Nb6RhPt [Pm-3] by DFT-r2SCAN => field gradient Vzz (Nb) 8.79 ×10²¹ V/m², field gradient's asymmetry (Nb) 0.14, quadrupole coupling size (Nb) 68.0 MHz, highest NQR line (Nb) 11.3 MHz, field gradient Vzz (Rh) 0.00 ×10²¹ V/m², field gradient Vzz (Pt) 0.00 ×10²¹ V/m²